DFT results

compound  symmetry  method  result  experiment
B1 GaN  -  r2SCANh  calculated band-gap energy 1.9 eV  GaN (phase not stated): band gap = 3.4 eV (direct, approximate)
orthorhombic CrLaCaO4  Cmc21  r2SCAN+U  heat of formation -3.2 eV per atom  -
Sr2CuPdO4  P21/m  r²SCAN  density ρ 5.77 g/cm^3; formation energy with respect to competing phases 54 meV per atom; cohesive energy per atom 4.73 eV per atom  -
monoclinic Mn5K2Cl12  C2/m  r2SCAN+U+rVV10  density ρ 2.75 g/cm^3; formation energy with respect to competing phases 35 meV per atom  -